crystal; space group; case; theory; remark; result
HfNbCN; R3m; (11-20) slab, 4.8 Å thin film; DFT-PBE; -; "mean distance to the nearest neighbour 2.163 Å; distance between the film's outermost nuclei 3.254 Å; shortest distance between two atoms 2.116 Å"
TaWN2; P3m1; (0001) biaxial strain, ε∥ = +0.8%; DFT-PBE; -; "lattice constant a 3.077 Å; lattice constant c 12.38 Å"
FeCo2Pt; Pmmm; (110) slab, 6.3 Å thin film; DFT-r2SCAN; -; net magnetic moment 1.8 μB per atom
Ga3P2As; Imm2; (010) slab, 17.5 Å thin film; HSE06@PBE; -; ionization potential 5.5 eV
IrCoGeSi; P21; -; MACE-MPA-0 (machine-learned potential); -; bulk modulus 216 GPa
WSeTe; -; substitutional phosphorus impurity at the selenium site in a sheet, sublattice concentration 1/12; DFT-HSE06; doubtful; electron affinity 4.9 eV
TiNbCu4; Amm2; (110) slab, 7.7 Å thin film; DFT-PBEsol; -; "mean distance to the nearest neighbour 2.497 Å; distance between the film's outermost nuclei 6.810 Å; shortest distance between two atoms 2.445 Å"
WTiO4; Imm2; -; DFT-PBEsol; -; density of states within about 0.2 eV of the Fermi level 0.293 states/eV per atom
Pt3Se4S2; -; sheet; DFT-PBE; doubtful: the cell and its end members may not have kept one structure; energy of mixing from PtSe2 and PtS2 as such sheets 4.177 meV/atom
Hf3TiC4; Pm-3m; B substituting for C (next to 4 Hf and 2 Ti), 1 in 16; DFT-r2SCAN; -; density of states within about 0.4 eV of the Fermi level 0.151 states/eV per atom
NbP; P-6m2; (11-20) surface, 6.6 Å film; MS2; -; work function 4.1 eV
SnReS3Se; P3m1; substitutional aluminum impurity at the tin site, sublattice concentration 1/4; PBE+D3(BJ); -; "lattice constant a 3.410 Å; lattice constant c 11.82 Å; mean distance from the doped site to its 6 nearest neighbours 2.506 Å; change in volume per atom -2.118 %"
TiNiGa; P-62m; (10-10) slab, 11.6 Å thin film; DFT-PBEsol; -; "mean distance to the nearest neighbour 2.449 Å; distance between the film's outermost nuclei 10.08 Å; shortest distance between two atoms 2.403 Å"
ScTaS6; Pm; -; DFT (LDA); -; formation energy -1.2 eV per atom
Ge2N2O; Cmc21; (010) surface, 8.7 Å film; MACE-MPA-0 (machine-learned potential); -; surface energy 1.4 J/m²
titanium (Ti); Fm-3m; -; WC; -; "density of states within about 0.2 eV of the Fermi level 1.733 states/eV per atom; mean Fermi velocity 3.400 10⁵ m/s"